First-principles data

With r2SCAN, we obtain for cubic perovskite SrTaO3 a field gradient Vzz (Sr) of 0.00 ×10²¹ V/m², a field gradient Vzz (Ta) of 0.00 ×10²¹ V/m², a field gradient Vzz (O) of 0.17 ×10²¹ V/m², a field gradient's asymmetry (O) of 0.00, a quadrupole coupling size (O) of 0.103 MHz and a highest NQR line (O) of 0.031 MHz. Calculations on monoclinic CsOsC3O3Cl3 (P2_1/c) with r2SCAN yield a field gradient Vzz (Cs) of 4.42 ×10²¹ V/m², a field gradient's asymmetry (Cs) of 0.79, a quadrupole coupling size (Cs) of 0.366 MHz and a highest NQR line (Cs) of 0.073 MHz. With r2SCAN+rVV10, we obtain for orthorhombic CsLaCdPo3 (Cmcm) a field gradient Vzz (Cs) of 1.00 ×10²¹ V/m², a field gradient's asymmetry (Cs) of 0.77, a quadrupole coupling size (Cs) of 0.083 MHz, a highest NQR line (Cs) of 0.017 MHz, a field gradient Vzz (La) of 3.89 ×10²¹ V/m² and a field gradient's asymmetry (La) of 0.01. With r2SCAN, we obtain for La4PdSi3 (Pmm2) a field gradient Vzz (Pd) of 14.3 ×10²¹ V/m², a field gradient's asymmetry (Pd) of 0.10, a quadrupole coupling size (Pd) of 228 MHz and a highest NQR line (Pd) of 68.1 MHz. Calculations on rhombohedral Sc4MgRh2Ga (R-3m) with r2SCAN yield a field gradient Vzz (Ga) of 1.31 ×10²¹ V/m², a field gradient's asymmetry (Ga) of 0.00, a quadrupole coupling size (Ga) of 5.41 MHz and a highest NQR line (Ga) of 2.70 MHz. Calculations on Sr2RhPuO6 (P21/c) with r2SCAN+U yield a field gradient Vzz (Sr) of -4.40 ×10²¹ V/m², a field gradient's asymmetry (Sr) of 0.40, a quadrupole coupling size (Sr) of 32.5 MHz, a highest NQR line (Sr) of 5.34 MHz, a field gradient Vzz (Rh) of -1.11 ×10²¹ V/m² and a field gradient's asymmetry (Rh) of 0.01. Calculations on hexagonal Y3MnIn3Ge2 (P-62m) with r2SCAN yield a field gradient Vzz (In) of -11.5 ×10²¹ V/m², a field gradient's asymmetry (In) of 0.24, a quadrupole coupling size (In) of 214 MHz, a highest NQR line (In) of 35.5 MHz, a field gradient Vzz (Ge) of -9.73 ×10²¹ V/m² and a field gradient's asymmetry (Ge) of 0.00. With r2SCAN, we obtain for Sc8Ge3SeS4 (R-3m) a field gradient Vzz (Ge) of 0.81 ×10²¹ V/m², a field gradient's asymmetry (Ge) of 0.86, a quadrupole coupling size (Ge) of 3.85 MHz, a highest NQR line (Ge) of 0.601 MHz, a field gradient Vzz (Se) of 2.00 ×10²¹ V/m² and a field gradient's asymmetry (Se) of 0.00. Calculations on orthorhombic Rb2PbO3 (Cmc2_1) with r2SCAN yield a field gradient Vzz (Rb) of -2.30 ×10²¹ V/m², a field gradient's asymmetry (Rb) of 0.61, a quadrupole coupling size (Rb) of 7.43 MHz, a highest NQR line (Rb) of 3.93 MHz, a field gradient Vzz (Pb) of -18.3 ×10²¹ V/m² and a field gradient's asymmetry (Pb) of 0.48. Calculations on rhombohedral YScN2 (R-3m) with r2SCAN yield a field gradient Vzz (N) of -0.069 ×10²¹ V/m², a field gradient's asymmetry (N) of 0.00, a quadrupole coupling size (N) of 0.034 MHz and a highest NQR line (N) of 0.026 MHz. With r2SCAN, we obtain for orthorhombic MoSnSb (Fddd) a field gradient Vzz (Mo) of 5.35 ×10²¹ V/m², a field gradient's asymmetry (Mo) of 0.88, a quadrupole coupling size (Mo) of 2.85 MHz, a highest NQR line (Mo) of 0.768 MHz, a field gradient Vzz (Sn) of 11.5 ×10²¹ V/m² and a field gradient's asymmetry (Sn) of 0.97. With r2SCAN+U, we obtain for monoclinic NaBa4Pu3O12 (C2/m) a field gradient Vzz (Na) of 0.048 ×10²¹ V/m², a field gradient's asymmetry (Na) of 0.04, a quadrupole coupling size (Na) of 0.121 MHz and a highest NQR line (Na) of 0.061 MHz.